Calculated properties

Q: What does r2SCAN give for bcc Mo symmetric tilt Σ9 (221)/[1$\bar{1}$0] GB with B solute (one solute atom per 0.89 nm²) (remark: not checked against measurements)?
A: The free-surface segregation energy from an interstitial site in bulk Mo (negative if bound) (solute at its most stable site on either fracture surface) is -2.29 eV.